{"formula": "tetragonal HfVCrGa4", "sg": "P4/nmm, tetragonal", "xc": "r2SCAN", "ρ_calc [g/cm³]": 8.63, "E_compound − E_competing phases [meV per atom]": 31, "E_coh per atom [eV atom⁻¹]": 4.03, "density of states at the Fermi energy [per eV per atom]": 0.21}
{"formula": "cubic ThNF (thorium nitride fluoride)", "sg": "F-43m, cubic", "xc": "r2SCAN", "ρ_calc [g/cm³]": 9.56, "E_coh per atom [eV atom⁻¹]": 6.91}
{"formula": "tetragonal Hf2IrGa8", "sg": "P4/mmm, tetragonal", "xc": "r2SCAN", "ρ_calc [g/cm³]": 9.91, "E_compound − E_competing phases [meV per atom]": 28, "E_coh per atom [eV atom⁻¹]": 4.28, "density of states at the Fermi energy [per eV per atom]": 0.35}
{"formula": "orthorhombic LaPd2Al", "sg": "Pnma, orthorhombic", "xc": "r2SCAN", "ρ_calc [g/cm³]": 7.84, "E_compound − E_competing phases [meV per atom]": -8, "E_coh per atom [eV atom⁻¹]": 4.84, "density of states at the Fermi energy [per eV per atom]": 0.47}
{"formula": "tetragonal LaRu2Si2", "sg": "I4/mmm, tetragonal", "xc": "r²SCAN+rVV10", "ρ_calc [g/cm³]": 7.46, "E_compound − E_competing phases [meV per atom]": -107, "E_coh per atom [eV atom⁻¹]": 6.39, "density of states at the Fermi energy [per eV per atom]": 0.38}
{"formula": "GdIBrCl", "sg": "P-1", "xc": "r²SCAN+D4", "ρ_calc [g/cm³]": 4.36}
{"formula": "orthorhombic CaIr2B2", "sg": "Fddd, orthorhombic", "xc": "r2SCAN", "ρ_calc [g/cm³]": 10.12, "E_compound − E_competing phases [meV per atom]": -99, "E_coh per atom [eV atom⁻¹]": 6.50, "density of states at the Fermi energy [per eV per atom]": 0.14}
{"formula": "orthorhombic BaSnS3", "sg": "Pnma, orthorhombic", "xc": "r²SCAN+rVV10", "ρ_calc [g/cm³]": 4.79, "E_compound − E_competing phases [meV per atom]": -18, "E_coh per atom [eV atom⁻¹]": 4.36, "experimental value": "BaSnS3 (monoclinic): density = 4.14 g/cm³ (experimental)"}